Computed values

crystal & space group & theory & remark & net magnetization [μ_B/atom] \\
\hline
CoVO3 & P-1 & r2SCAN+U & - & 0.00 \\
Cu2O3 & Cmmm & r2SCAN & - & 0.28 \\
rhombohedral Nb7 O24 Sr9 & R3̄ & r2SCAN & the magnetic order is undecided & 0.01 \\
cubic PbO₂ (lead(IV) oxide) & Fm3̄m & r2SCAN+rVV10 & - & 0.00 \\